Calculated properties

## TaCuZn2 (space group P4mm), Hg substituting for Zn (next to 4 Ta and 8 Zn), 1 in 16
DFT (PBEsol) results
density of states within about 0.4 eV of the Fermi level: 0.411 states/eV per atom

## Zr$_{4}$P$_{3}$S (space group R$\bar{3}$m), substitutional Nb impurity at the Zr site (next to 6 P), 1 in 16
hybrid DFT (HSE06) results
remark: doubtful: the cells may differ in a second way, such as a distortion that only some of them made, so their differences needn't come from the stated change
density of states within about 0.4 eV of the Fermi level: 0.317 states/eV per atom

## BaMo$_{6}$Te$_{8}$ (space group R$\bar{3}$)
r2SCAN+SOC results
remark: doubtful: the average over energy may be far from the value at the Fermi level itself, and can even change the other way
density of states within about 0.4 eV of the Fermi level: 0.319 states/eV per atom

## ZrNbGa (space group P4/nmm), neutral Nb vacancy, 24-atom cell
DFT (PBEsol) results
density of states within about 0.4 eV of the Fermi level: 0.835 states/eV per atom

## V3TeSe (space group Cmcm)
rev-vdW-DF2 results
remark: doubtful: it relaxed to a cell whose proportions differ from the given one's by over 8%
density of states within about 0.4 eV of the Fermi level: 0.775 states/eV per atom
energy of mixing from V3Te2 and V3Se2 in the I4/mmm structure: 0.947 meV/atom

## LaRhCuZn (space group R3m), neutral Rh-on-La antisite, 32-atom cell
DFT (PBEsol) results
density of states within about 0.4 eV of the Fermi level: 0.510 states/eV per atom

## Ti$_{3}$Co$_{2}$Au$_{3}$ (space group P$\bar{6}$2m), substitutional Cd impurity at the Au site, 1 in 9
r2SCAN+rVV10 results
density of states within about 0.4 eV of the Fermi level: 0.645 states/eV per atom

## NbVIr$_{2}$ (space group P4/mmm)
DFT (PBEsol) results
density of states within about 0.4 eV of the Fermi level: 0.984 states/eV per atom
energy of mixing from NbIr and VIr in the P4/mmm structure: 12.74 meV/atom

## B2 cobalt monosilicide, substitutional W impurity at the Co site, 12.5% W
DFT (r2SCAN) results
density of states within about 0.4 eV of the Fermi level: 0.291 states/eV per atom
spin polarisation near the Fermi level: 9.72 %
net spin moment of the cell: 5.065 μB
largest spin moment on one atom: 0.989 μB

## HfZrCS (space group P$\bar{6}$m2)
hybrid DFT (HSE06) results
density of states within about 0.4 eV of the Fermi level: 0.177 states/eV per atom

## Pt$_{3}$Cu$_{2}$ (space group R$\bar{3}$m), neutral Cu vacancy, 35-atom cell
DFT (PBEsol) results
density of states within about 0.4 eV of the Fermi level: 0.878 states/eV per atom

## BiIn2Sb3Te9 (space group Cm)
rVV10 results
density of states within about 0.4 eV of the Fermi level: 0.314 states/eV per atom

## Ba2LaCo2TaO8 (space group P4/mmm), neutral O vacancy (next to 2 Co), 28-atom cell
DFT (PBEsol) results
density of states within about 0.4 eV of the Fermi level: 0.428 states/eV per atom
spin polarisation near the Fermi level: -74.59 %
net spin moment of the cell: 8.29 μB
largest spin moment on one atom: 1.931 μB

## HfTi$_{4}$W (space group Cmmm)
hybrid DFT (HSE06) results
density of states within about 0.4 eV of the Fermi level: 0.827 states/eV per atom
energy of mixing from Ti5W and Hf5W in the Cmmm structure: 11.38 meV/atom

## NbB$_{2}$ (niobium diboride) (space group P6$_{3}$/mmc)
hybrid DFT (HSE06) results
density of states within about 0.4 eV of the Fermi level: 0.091 states/eV per atom

## MoSi2-type Au$_{2}$Al
vdW-DF3-opt1 results
density of states within about 0.4 eV of the Fermi level: 0.236 states/eV per atom

## Nb$_{2}$VAu$_{2}$ (space group I4/mmm), neutral Nb on the Au site, 25-atom cell
hybrid DFT (HSE06) results
density of states within about 0.4 eV of the Fermi level: 0.576 states/eV per atom

## Ta$_{5}$C$_{2}$N$_{3}$ (space group Cm), neutral Ta vacancy (site 1 of 5), 30-atom cell
rev-vdW-DF2 results
density of states within about 0.4 eV of the Fermi level: 0.423 states/eV per atom

## BaRhCoSn$_{2}$ (space group P4/nmm)
r2SCAN+rVV10 results
density of states within about 0.4 eV of the Fermi level: 0.832 states/eV per atom

## Ti$_{2}$WMn$_{3}$ (space group P4/mmm), substitutional Fe impurity at the Mn site (8-fold site), 8.33% Fe
optB86b-vdW results
remark: doubtful: the average over energy may be far from the value at the Fermi level itself, and can even change the other way
density of states within about 0.4 eV of the Fermi level: 0.665 states/eV per atom

## TiAu$_{4}$ (space group C2/m), substitutional Cr impurity at the Ti site, 1 in 6
DFT (r2SCAN) results
density of states within about 0.4 eV of the Fermi level: 0.466 states/eV per atom
spin polarisation near the Fermi level: 15.73 %
net spin moment of the cell: 4.178 μB
largest spin moment on one atom: 3.951 μB

## Ag$_{2}$V$_{3}$S$_{6}$Te (space group P$\bar{6}$2m)
r2SCAN+rVV10 results
density of states within about 0.4 eV of the Fermi level: 0.425 states/eV per atom

## La$_{3}$Rh$_{9}$P$_{2}$ (space group P$\bar{3}$m1)
r2SCAN-L results
density of states within about 0.4 eV of the Fermi level: 0.632 states/eV per atom

## Zr$_{5}$Sn$_{3}$ (space group P6$_{3}$/mcm)
SOGGA results
density of states within about 0.4 eV of the Fermi level: 0.663 states/eV per atom